| crystal | system | functional | remark | core-level Zn 2p binding-energy shift (relative to its element's mean in the defect-free film) [eV] |
|---|---|---|---|---|
| amorphous InGaZnO4 (a-InGaZnO4) | Zn atom (with a share of the trapped electrons; neighbours O at 1.99, 2.04, 2.04 and 2.19 Å; nearest metal In at 2.67 Å; 2.19 Å from the defect) at an O vacancy holding one H (charge -1; as H on metal; the missing O was bonded to 2 In, 1 Ga and 1 Zn; nearest metals In at 2.1 Å, Ga at 2.1 Å, Zn at 2.2 Å, In at 2.3 Å and Zn at 3.3 Å) | r²SCAN ΔSCF | not checked against measurements; a learned potential made the glass; it may ionize in a larger cell; metals trap two of the electrons, and in HSE06 such forms are almost never as stable as charge +1; without the cell's charged background, about 0.2 eV higher per unit of positive charge | -0.41 |